Calculated properties

| Formula | System | Method | Remark | Δ‡H at 298 K (singlet PES, referenced to separated reactants) [kJ mol⁻¹] |
|---|---|---|---|---|
| the gas-phase ligand exchange Pt(MeCp)(CH3)3 + SiCl4 → Pt(MeCp)(CH3)2Cl + SiCl3CH3 | - | PBE0-D3(BJ)//ωB97X-D3(BJ) | not checked against measurements; part of the path wasn't followed, so the barrier may be higher | 163.7 |
| the gas-phase oxidative addition Ru(cod)(CO)2 + CH4 → RuH(CH3)(cod)(CO)2 | cod: 1,5-cyclooctadiene | PBE0-D3(BJ)//ωB97X-D3(BJ) | the same calculation in ωB97M-V missed its lab check on activation energies | 60.9 |